r2SCAN+rVV10 run on Ba₂Bi₄PdPt (Amm2) finished: elastic constant C11 = 87.7 GPa, elastic constant C12 = 41.0 GPa, elastic constant C13 = 49.2 GPa, elastic constant C22 = 73.4 GPa, elastic constant C23 = 40.0 GPa, elastic constant C33 = 93.4 GPa